DFT results

| Crystal | Method | Contrast of the mask's dense lines [%] | Mask's difference in best focus between two pitches [nm] |
|---|---|---|---|
| C15 MgZn2 | Meep, on r²SCAN | 95.3 | 20.8 |